Computed values

compound; symmetry; system; theory; remark; result
Zr3Nb5C4N4; P1, No. 1; neutral carbon antisite on the nitrogen site (C_N) (site 2 of 4), relative to the pure elements, supercell of 32 atoms; HSE; doubtful: it includes the strain energy of another functional's geometry; formation energy 1.7 eV
ZrCrAlC; P-6m2, No. 187; (11-20) surface plane, d_slab = 4.6 Å; r²SCAN; doubtful: it includes the strain energy of another functional's geometry; surface energy 2.1 J/m²
ZrMoN2; Pnma, No. 62; -; GGA-PBEsol; -; formation energy -1.3 eV per atom
Heusler TiCo2Sn; Fm-3m, No. 225; (110) surface plane, d_slab = 8.5 Å; GGA-PBEsol; -; work function 4.3 eV
Ru5Rh; Cm, No. 8; (010) surface plane, d_slab = 8.1 Å; HSE; doubtful: it includes the strain energy of another functional's geometry; surface energy 3.6 J/m²
RuRh2Pt; I-4m2, No. 119; -; HSE03; -; calculated band gap 0.0 eV
CeAu4Zn2; I4/mmm; -; GGA-PBEsol; -; largest spin moment on one atom 0.460 μB
VPd5Cu4; P4/mmm, No. 123; (110) surface plane, d_slab = 8.5 Å; GGA-PBEsol; -; net magnetic moment 0.2 μB per atom
Ti3C2As; P63/mmc; F substituting for C, 1 in 16; r²SCAN; -; density of states within about 0.4 eV of the Fermi level 0.403 states/eV per atom
PtBr2I2; C2/m, No. 12; aluminum replacing platinum (Al_Pt), 1-in-5 replacement; HSE06+D3(BJ); -; "calculated widest gap near the Fermi level 1.180 eV; calculated gap between filled and empty levels 0.000 eV"
RuPtNi2; P4/mmm, No. 123; (110) surface plane, d_slab = 11.2 Å; r²SCAN; -; surface energy 2.6 J/m²
Hg3Se2Te; Pmm2; Al substituting for Hg (site 4 of 4), 1 in 12; PBEsol+D3(BJ); doubtful; substitution energy -0.9 eV
AgInSTe; Cc, No. 9; (010) surface plane, d_slab = 13.0 Å; HSE12; -; calculated smallest direct gap 2.126 eV
TaCu2Zn3; P4/mmm, No. 123; -; HSEsol+SOC; -; calculated band gap 0.0 eV
Ba3MoO6; P2_1/c, No. 14; rubidium replacing barium (Rb_Ba) (6-fold site), 1-in-12 replacement; r²SCAN; -; "net spin moment of the cell 1 μB; largest spin moment on one atom 0.351 μB"
rock-salt SrO; Fm-3m, No. 225; selenium replacing oxygen (Se_O), 1-in-16 replacement; r²SCAN; -; "lattice constant a 5.254 Å; mean distance from the doped site to its 6 nearest neighbours 2.830 Å; change in volume per atom 5.018 %"
BaYBi; I4/mmm; (100) surface, 7.3 Å film; GAM; -; work function 2.8 eV
V4Mo; R-3m, No. 166; (0001) surface plane, d_slab = 13.0 Å; r²SCAN; -; "mean distance to the nearest neighbour 2.492 Å; distance between the film's outermost nuclei 11.59 Å; shortest distance between two atoms 2.348 Å"
Sc5Co2Au; Fmmm, No. 69; neutral cobalt antisite on the gold site (Co_Au), relative to the pure elements, supercell of 32 atoms; GAM; doubtful: it includes the strain energy of another functional's geometry; formation energy 1.0 eV
Sc5SiSe4; I4/m, No. 87; (100) surface plane, d_slab = 17.1 Å; HSE; -; work function 2.9 eV
Ti3Cu4Si4; Immm, No. 71; -; r²SCAN; -; volume 14 Å³ per atom
PtPd3; P-6m2, No. 187; iridium replacing platinum (Ir_Pt), 1-in-9 replacement; OFR2; -; density of states within about 0.4 eV of the Fermi level 1.707 states/eV per atom
ZrNbCN; P3m1, No. 156; -; GGA-PBEsol; -; formation energy -1.0 eV per atom
Rb3KS2; P-4m2, No. 115; phosphorus replacing sulfur (P_S), 1-in-8 replacement; GGA-PBEsol; -; "calculated widest gap near the Fermi level 1.040 eV; calculated gap between filled and empty levels 0.176 eV"